Simulation summary

D022 VAl3, Co incorporated on the vanadium sublattice (Co_V), substitution level 1/9 | DFT-LDA | substitution energy E_sub: 0.73 eV
RuSn2 (I4/mcm), As substituting for Sn, 1 in 16 | r²SCAN+SOC (remark: doubtful: it includes the strain energy of another functional's geometry) | substitution energy E_sub: 0.00 eV
V3Mo3B4 (C2), Cr incorporated on the vanadium sublattice (Cr_V) (6-fold site), substitution level 1/9 | r²SCAN+rVV10 | substitution energy E_sub: 1.23 eV
ordered Hf0.25Zr0.75Se1.5Te0.5 (P3m1), Bi incorporated on the Se sublattice (Bi_Se) (site 2 of 6), substitution level 1/18 | DFT (r2SCAN) (remark: doubtful: it includes the strain energy of another functional's geometry) | substitution energy E_sub: 2.97 eV
gamma-GaSe (R3m), Pb incorporated on the Ga sublattice (Pb_Ga) (site 2 of 2), substitution level 1/14 | r²SCAN+rVV10+SOC (remark: doubtful: it includes the strain energy of another functional's geometry) | substitution energy E_sub: 1.99 eV
TiNbV4 (F-43m), Zr incorporated on the Nb sublattice (Zr_Nb), substitution level 1/4 | DFT (r2SCAN) | substitution energy E_sub: 0.46 eV
Hf5TiN6 (P-6m2), Zr incorporated on the Ti sublattice (Zr_Ti), substitution level 1/4 | DFT (r2SCAN) | substitution energy E_sub: -0.41 eV
Te3As4 (R-3m), P incorporated on the As sublattice (P_As) (3-fold site), substitution level 1/16 | DFT-LDA | substitution energy E_sub: 0.28 eV
Cu2CdO4 (I4_1/a), Al incorporated on the Cd sublattice (Al_Cd), substitution level 1/4 | DFT (PBEsol) | substitution energy E_sub: -3.40 eV
spinel ZnGa2O4, C incorporated on the Zn sublattice (C_Zn), substitution level 1/4 | WC (remark: doubtful: it includes the strain energy of another functional's geometry) | substitution energy E_sub: 6.29 eV
VCrIr6 (P-6m2), Co incorporated on the Ir sublattice (Co_Ir) (site 2 of 2), substitution level 1/18 | r²SCAN+rVV10 | substitution energy E_sub: 0.68 eV
double perovskite Ba2YMoO6, Co incorporated on the Y sublattice (Co_Y), substitution level 1/4 | hybrid DFT (HSE06) (remark: doubtful: the cells may be in different spin or electronic states, so their differences needn't come from the stated change) | substitution energy E_sub: 3.89 eV
Ti3Ni4 (R-3), Y incorporated on the Ti sublattice (Y_Ti), substitution level 1/12 | DFT (PBEsol) | substitution energy E_sub: 0.68 eV
MgZr6Al (P4/mmm), Ga substituting for Al, 1 in 4 | PET-OMat-S (machine-learned potential) | substitution energy E_sub: -0.09 eV
MgZr2N3 (Pnma), Cd substituting for Mg, 1 in 8 | DFT-LDA (remark: doubtful: it includes the strain energy of another functional's geometry) | substitution energy E_sub: 3.28 eV
A15 V3Al, Cr incorporated on the Al sublattice (Cr_Al), substitution level 1/8 | r²SCAN+rVV10 (remark: doubtful: it includes the strain energy of another functional's geometry) | substitution energy E_sub: 0.54 eV